{"formula": "hexagonal wurtzite AlN with a cation-site Zn fraction of 2.08% and an anion-site O fraction of 2.08%", "case": "fully relaxed, one Al47ZnN47O SQS, uniform switching through the layered hexagonal (P6_3/mmc) structure", "xc": "r²SCAN", "c-axis spontaneous polarization, half the polarization change on switching [μC/cm²]": 133.8}
{"formula": "GaN (wurtzite, P6_3mc)", "case": "film orientation (0001), biaxial strain -3%, switching path: uniform, via layered hexagonal", "xc": "r²SCAN+rVV10", "c-axis spontaneous polarization, half the polarization change on switching [μC/cm²]": 147.3, "mean anion travel with respect to the cation sublattice [angstrom]": 1.380, "effective charge per anion over the polarisation reversal path [e]": -2.88}
{"formula": "wurtzite-type ZnO with magnesium on 25% of the cation sites, filling adjoining basal planes sequentially", "case": "unstressed, Zn36Mg12O48 simulation cell, collective (uniform) polarization switching through a layered hexagonal intermediate structure", "xc": "r²SCAN+rVV10", "c-axis spontaneous polarization, half the polarization change on switching [μC/cm²]": 82.7, "mean anion travel with respect to the cation sublattice [angstrom]": 1.206, "effective charge per anion over the polarisation reversal path [e]": -2.01}
{"formula": "wurtzite-type Al0.75Sc0.25N with gallium substituted on 50% of the cation sites", "case": "fully relaxed, one Ga24Sc12Al12N48 SQS, uniform switching through the layered hexagonal (P6_3/mmc) structure", "xc": "r²SCAN", "c-axis spontaneous polarization, half the polarization change on switching [μC/cm²]": 120.9}
{"formula": "wurtzite-type GaN with gadolinium substituted on 8.33% of the cation sites", "case": "biaxially strained (-1%) (0001) film, single Ga44Gd4N48 SQS, coherent polarization reversal through the layered hexagonal phase", "xc": "GGA-PBEsol", "c-axis spontaneous polarization, half the polarization change on switching [μC/cm²]": 131.2}
{"formula": "vacancy-compensated 12.5 cation% Y-doped ZrO2 in the polar Pca21 structure (3.12% of O sites vacant, layer-by-layer dopant filling of adjoining cation planes stacked along a)", "case": "no applied stress, Zr28Y4O62 supercell, polarization reversed uniformly by way of the tetragonal phase", "xc": "r²SCAN+rVV10", "remark": "the polar phase is strongly distorted; includes an atom's hop to another site", "c-axis spontaneous polarization, half the polarization change on switching [μC/cm²]": 31.1, "mean anion travel with respect to the cation sublattice [angstrom]": 0.346, "effective charge per anion over the polarisation reversal path [e]": -1.99}
{"formula": "wurtzite-type Ga0.75Sc0.25N with boron substituted on 2.08% of the cation sites", "case": "fully relaxed, one Ga35Sc12BN48 SQS, uniform switching through the layered hexagonal (P6_3/mmc) structure", "xc": "r²SCAN+rVV10", "c-axis spontaneous polarization, half the polarization change on switching [μC/cm²]": 121.4, "mean anion travel with respect to the cation sublattice [angstrom]": 1.194, "effective charge per anion over the polarisation reversal path [e]": -3.01}
{"formula": "wurtzite-type AlN with scandium substituted on 25% of the cation sites", "case": "biaxially strained (+1%) (0001) film, single Al36Sc12N48 SQS, coherent polarization reversal through the layered hexagonal phase", "xc": "DFT-LDA", "c-axis spontaneous polarization, half the polarization change on switching [μC/cm²]": 109.4}
{"formula": "wurtzite ZnO with Mg on 16.7% of the cation sites", "case": "stress-free, one quasi-random Zn40Mg8O48 cell, uniform polarization reversal through the layered hexagonal structure", "xc": "r²SCAN", "c-axis spontaneous polarization, half the polarization change on switching [μC/cm²]": 83.6}
{"formula": "polar orthorhombic HfO2 (space group Pca2₁)", "case": "stress-free, uniform polarization reversal with the polar and spacer layers swapping roles", "xc": "DFT-LDA", "remark": "not checked against measurements", "c-axis spontaneous polarization, half the polarization change on switching [μC/cm²]": 56.9}
{"formula": "wurtzite AlN with compensating vacancies on 2.08% of the cation sites and compensating vacancies on 2.08% of the N sites", "case": "stress-free, Al47N47 cell, uniform polarization reversal through the layered hexagonal structure", "xc": "r²SCAN+rVV10", "c-axis spontaneous polarization, half the polarization change on switching [μC/cm²]": 126.7, "mean anion travel with respect to the cation sublattice [angstrom]": 1.134, "effective charge per anion over the polarisation reversal path [e]": -2.98}
{"formula": "wurtzite GaN with B on 16.7% of the cation sites", "case": "stress-free, one quasi-random Ga40B8N48 cell, uniform polarization reversal through the layered hexagonal structure", "xc": "r²SCAN", "c-axis spontaneous polarization, half the polarization change on switching [μC/cm²]": 141.3}
{"formula": "wurtzite-type AlN with scandium on 33.3% of the cation sites, filling adjoining basal planes sequentially", "case": "unstressed, Al32Sc16N48 simulation cell, collective (uniform) polarization switching through a layered hexagonal intermediate structure", "xc": "GGA-PBEsol", "c-axis spontaneous polarization, half the polarization change on switching [μC/cm²]": 117.6}
{"formula": "wurtzite-type GaN with gadolinium substituted on 33.3% of the cation sites", "case": "fully relaxed, one Ga32Gd16N48 SQS, uniform switching through the layered hexagonal (P6_3/mmc) structure", "xc": "GGA-PBEsol", "c-axis spontaneous polarization, half the polarization change on switching [μC/cm²]": 107.4}
{"formula": "wurtzite Al0.75Sc0.25N with Ga on 16.7% of the cation sites", "case": "(0001) film at +2% biaxial strain, one quasi-random Al28Sc12Ga8N48 cell, uniform polarization reversal through the layered hexagonal structure", "xc": "DFT-LDA", "c-axis spontaneous polarization, half the polarization change on switching [μC/cm²]": 106.6}
{"formula": "wurtzite-type AlN with gadolinium substituted on 33.3% of the cation sites", "case": "biaxially strained (+1%) (0001) film, single Al32Gd16N48 SQS, coherent polarization reversal through the layered hexagonal phase", "xc": "r²SCAN", "c-axis spontaneous polarization, half the polarization change on switching [μC/cm²]": 102.9}